First-principles data

An O atom (bonded to 1 Ga and 3 Zn; 2.65 Å from the defect) at interstitial H (charge -1; as H on metal; nearest metals Zn at 1.8 Å, In at 1.9 Å, Ga at 2.6 Å, Zn at 2.7 Å and Ga at 3.4 Å) in InGaZnO4 in a low-density amorphous state at 5.53 g/cm³ was studied in r2SCAN meta-GGA (remark: not checked against measurements; a learned potential made the glass; usually not the lowest form at this charge; without the cell's charged background, about 0.2 eV higher per unit of positive charge; with the core hole its sign may differ), where its initial-state O 1s core-level binding energy shift relative to the O average in the defect-free film equals 0.84 eV and its defect-induced initial-state shift in the O 1s binding energy of the same atom equals -0.33 eV.